Simulation summary

wurtzite ZnTe, Ni atom occupying a Zn lattice site (NiZn), 1-in-18 replacement by DSH -> net magnetic moment of the simulation cell (spin only) 2 μ_B, highest spin magnetic moment among all atomic sites 1.792 μ_B
CsBiSe$_{2}$ (space group #166), Sn atom occupying a Bi lattice site (SnBi), 1-in-7 replacement by PBEsol+D3(BJ) -> net magnetic moment of the simulation cell (spin only) 1 μ_B, highest spin magnetic moment among all atomic sites 0.222 μ_B
Co$_{17}$Sb (space group #187), widely separated impurity pair by DFT-PBEsol (remark: doubtful) -> net magnetic moment of the simulation cell (spin only) 50.38 μ_B
Mn$_{2}$Cr$_{3}$AlSe$_{8}$ (space group #166), neutral missing Mn atom (VMn), 28-atom supercell by rSCAN -> net magnetic moment of the simulation cell (spin only) 31 μ_B, highest spin magnetic moment among all atomic sites 4.267 μ_B
KNa$_{2}$ScI$_{6}$ (space group #146), neutral missing Na atom (VNa) (site 1 of 2), 30-atom supercell by DFT (LDA) -> net magnetic moment of the simulation cell (spin only) 0.960 μ_B, highest spin magnetic moment among all atomic sites 0.191 μ_B
BaW$_{2}$O$_{6}$ (space group #12), Mn atom occupying a W lattice site (MnW), 1-in-8 replacement by optB88-vdW -> net magnetic moment of the simulation cell (spin only) 5 μ_B, highest spin magnetic moment among all atomic sites 4.364 μ_B
LaNi$_{2}$O$_{4}$ (space group #15), K atom occupying a La lattice site (KLa), 1-in-4 replacement by DFT-r2SCAN -> net magnetic moment of the simulation cell (spin only) 6 μ_B, highest spin magnetic moment among all atomic sites 0.722 μ_B
Rb$_{2}$CuVS$_{4}$ (space group #70), Ti atom occupying a vanadium lattice site (Ti$_{V}$), 1-in-4 replacement by SOGGA (remark: doubtful) -> net magnetic moment of the simulation cell (spin only) 0.496 μ_B, highest spin magnetic moment among all atomic sites 0.069 μ_B
FeIr$_{6}$Pt (space group #123), neutral missing Fe atom (VFe), 32-atom supercell by DFT-r2SCAN (remark: doubtful) -> net magnetic moment of the simulation cell (spin only) 8.461 μ_B
hexagonal LaBr$_{3}$, Se atom occupying a Br lattice site (SeBr), 1-in-18 replacement by DFT (LDA) -> net magnetic moment of the simulation cell (spin only) 1 μ_B, highest spin magnetic moment among all atomic sites 0.785 μ_B
H4MnPO5F (space group P-1), neutral H vacancy (site 2 of 4), 24-atom cell by r2SCAN+rVV10 -> net magnetic moment of the simulation cell (spin only) 9 μ_B, highest spin magnetic moment among all atomic sites 4.393 μ_B
SrGd2O4 (space group Fd-3m), Pb substituting for Sr, 1 in 4 by PBEsol+SOC (remark: doubtful) -> net magnetic moment of the simulation cell (spin only) 55.63 μ_B, highest spin magnetic moment among all atomic sites 6.728 μ_B, maximum absolute site-resolved orbital moment m$_{orb}$ 0.017 μ_B
wolframite-type MgWO$_{4}$, As atom occupying a W lattice site (AsW), 1-in-8 replacement by DFT (LDA) -> net magnetic moment of the simulation cell (spin only) 1 μ_B, highest spin magnetic moment among all atomic sites 0.363 μ_B
Sc$_{3}$GaAl$_{2}$N$_{6}$ (space group #156), C atom occupying a N lattice site (CN) (site 6 of 6), 1-in-18 replacement by BEEF-vdW -> net magnetic moment of the simulation cell (spin only) 1 μ_B, highest spin magnetic moment among all atomic sites 0.334 μ_B
2H-MoTe2 (space group P63/mmc), Ca substituting for Mo, 1 in 8 by rev-vdW-DF2 (remark: doubtful) -> net magnetic moment of the simulation cell (spin only) 0.276 μ_B, highest spin magnetic moment among all atomic sites 0.059 μ_B
hexagonal perovskite Ba$_{5}$Ta$_{4}$O$_{15}$, Re atom occupying a Ta lattice site (ReTa) (3-fold site), 1-in-4 replacement by DFT-PBEsol -> net magnetic moment of the simulation cell (spin only) 1.918 μ_B
Cu$_{2}$CoSnSe$_{4}$ (space group #121), Ge atom occupying a Sn lattice site (GeSn), 1-in-4 replacement by DFT-r2SCAN -> net magnetic moment of the simulation cell (spin only) 0.000 μ_B, highest spin magnetic moment among all atomic sites 2.314 μ_B
Sc$_{3}$Ga$_{2}$Al$_{3}$N$_{8}$ (space group #156), neutral missing Ga atom (VGa) (site 1 of 2), 64-atom supercell by DFT-r2SCAN -> net magnetic moment of the simulation cell (spin only) 3 μ_B, highest spin magnetic moment among all atomic sites 0.662 μ_B
HfZrS2Se2 (space group P3m1), Sb substituting for Se (site 4 of 4), 1 in 16 by r2SCAN+D3(BJ)-ATM (remark: doubtful: the moment doesn't fit the electron count, so bands are partly filled on this k-mesh) -> net magnetic moment of the simulation cell (spin only) 0.556 μ_B, highest spin magnetic moment among all atomic sites 0.199 μ_B
In$_{2}$GaAl$_{3}$P$_{6}$ (space group #6), neutral missing Al atom (VAl) (site 1 of 3), 24-atom supercell by mBEEF (remark: doubtful: the moment doesn't fit the electron count, so bands are partly filled on this k-mesh) -> net magnetic moment of the simulation cell (spin only) 1.219 μ_B, highest spin magnetic moment among all atomic sites 0.330 μ_B
layered hexagonal MgMoN$_{2}$, Mn atom occupying a Mg lattice site (MnMg), dopant: Mn, 25% by AM05+U -> net magnetic moment of the simulation cell (spin only) 5 μ_B, highest spin magnetic moment among all atomic sites 4.514 μ_B
VWMoMn (space group #216), Ti atom occupying a vanadium lattice site (Ti$_{V}$), 1-in-8 replacement by rSCAN (remark: doubtful: the moment doesn't fit the electron count, so bands are partly filled on this k-mesh) -> net magnetic moment of the simulation cell (spin only) 4.778 μ_B, highest spin magnetic moment among all atomic sites 2.540 μ_B
MgMnCo$_{3}$O$_{8}$ (space group #5), neutral interstitial He (He$_{i}$), 26-atom supercell by N12 -> net magnetic moment of the simulation cell (spin only) 8 μ_B, highest spin magnetic moment among all atomic sites 2.592 μ_B
Mg$_{2}$VO$_{3}$ (space group #12), neutral missing O atom (Va$_{O}$) (next to 3 Mg and 3 V), 48-atom supercell by DFT-PBEsol -> net magnetic moment of the simulation cell (spin only) 0.000 μ_B, highest spin magnetic moment among all atomic sites 2.011 μ_B
MgCN2 (space group R-3m), Mn substituting for Mg, 1 in 8 by DFT-PBEsol -> net magnetic moment of the simulation cell (spin only) 5 μ_B, highest spin magnetic moment among all atomic sites 4.197 μ_B
GaAl2As2Sb (space group P1), neutral Ga-on-As antisite (site 2 of 4), 48-atom cell by DFT-PBEsol (remark: doubtful) -> net magnetic moment of the simulation cell (spin only) 0.500 μ_B, highest spin magnetic moment among all atomic sites 0.064 μ_B
K2NiF4-type Ba$_{2}$ZrO$_{4}$, Si atom occupying an O lattice site (SiO) (next to 1 Zr), 1-in-20 replacement by DFT-r2SCAN -> net magnetic moment of the simulation cell (spin only) 2 μ_B
cubic perovskite RbUO$_{3}$, Tl atom occupying a Rb lattice site (TlRb), 1-in-7 replacement by BEEF-vdW -> net magnetic moment of the simulation cell (spin only) 6.999 μ_B, highest spin magnetic moment among all atomic sites 1.066 μ_B
Cs$_{2}$PuO$_{2}$Cl$_{4}$ (space group #12), N atom occupying an O lattice site (NO), dopant: N, 25% by DFT-r2SCAN -> net magnetic moment of the simulation cell (spin only) 3 μ_B, highest spin magnetic moment among all atomic sites 2.279 μ_B
stannite Cu2ZnGeS4 (space group I-42m), Ni incorporated on the Zn sublattice, 1 in 4 by DFT-r2SCAN (remark: doubtful: the moment doesn't fit the electron count, so bands are partly filled on this k-mesh) -> net magnetic moment of the simulation cell (spin only) 1.333 μ_B, highest spin magnetic moment among all atomic sites 0.982 μ_B
Rb$_{2}$MgCdF$_{6}$ (space group #123), O atom occupying a F lattice site (OF) (next to 2 Cd), 1-in-18 replacement by r2SCAN+D3(BJ)-ATM -> net magnetic moment of the simulation cell (spin only) 1 μ_B, highest spin magnetic moment among all atomic sites 0.880 μ_B
Cd$_{3}$In$_{2}$O$_{6}$ (space group #160), P atom occupying an O lattice site (PO) (site 3 of 6), dopant: P, 5.56% by r2SCAN+D3(BJ) -> net magnetic moment of the simulation cell (spin only) 1 μ_B, highest spin magnetic moment among all atomic sites 0.367 μ_B